[r2SCAN+U] CsBaTiF6 (Imma, no. 74): quadrupole coupling size (Ba) = 59.8 MHz, highest NQR line (Ba) = 32.9 MHz, field gradient Vzz (Ti) = -7.50 ×10²¹ V/m², field gradient's asymmetry (Ti) = 0.65, quadrupole coupling size (Ti) = 44.8 MHz, highest NQR line (Ti) = 9.18 MHz
[r2SCAN] MoCr4 (I4/m, no. 87): quadrupole coupling size (Cr) = 3.69 MHz, highest NQR line (Cr) = 1.91 MHz